DFT results

According to r2SCAN, the (11-22) surface plane of YNi3Cu2 in P6/mmm (spin polarisation off) has an electron work function of 4.09 eV. At the r2SCAN level, TlAlS2 in C2/c shows a theoretical band gap of 2.28 eV. At the HSE06+D3 level, In2P2Se3S5 in P21 shows a theoretical min. direct gap of 3.11 eV, a theoretical band-gap energy (incl. SOC) of 2.85 eV, a density ρ of 3.91 g/cm³ and a ΔE vs. competing phases of 26 meV atom⁻¹. According to HSE06, as a correction to r²SCAN+rVV10, the (11-2) surface plane of Sn2OI2 in C2/m has an ionisation potential at the HSE06 level of 5.05 eV.